When intermetallic Sc8Zn2In (C2/m, monoclinic) is calculated with r2SCAN, the Curie Weiss temperature is 10 K.
We ran r2SCAN+rVV10 on lithium lead neptunium oxide (Li2Pb2NpO6) (P-3, trigonal) and found that its formation energy is -2.18 eV per atom.
When strontium iron germanide (SrFe6Ge6) (P6/mmm, hexagonal) is calculated with r2SCAN, the elastic constant (C11) is 206 GPa, the elastic constant (C12) is 64.6 GPa, the elastic constant (C13) is 44.8 GPa, the elastic constant (C33) is 306 GPa and the elastic constant (C44) is 62.6 GPa.
When potassium barium tantalum sulfide (KBaTaS4) (P21/m, monoclinic) is calculated with r2SCAN+rVV10, the band centre from the valence band top (filled shells, S 3p) is -1.55 eV.
We ran r2SCAN on intermetallic CeNi3 (P63/mmc, hexagonal) and found that its mean Bader charge (Ce) is 1.21 e and its mean Bader charge (Ni) is -0.40 e.
We ran r2SCAN on intermetallic Y3Ir2PtIn3 (P-62m, hexagonal) and found that its mean Bader basin volume (Y) is 15.2 Å³, its mean Bader basin volume (Ir) is 29.3 Å³, its mean Bader basin volume (Pt) is 25.6 Å³ and its mean Bader basin volume (In) is 20.8 Å³.
When La2Pd2Ga3 (C2/m) is calculated with r2SCAN, the bulk modulus is 83 GPa.
We ran r2SCAN on Ce2PaO6 (Immm) and found that its electrons per atom (filled shells, Ce 5d) is 1.2, its band centre from the Fermi level (filled shells, Ce 5d) is -5.09 eV, its electrons per atom (filled shells, Ce 4f) is 1.0, its band centre from the Fermi level (filled shells, Ce 4f) is -1.86 eV, its electrons per atom (filled shells, Pa 6d) is 1.5 and its band centre from the Fermi level (filled shells, Pa 6d) is -5.60 eV.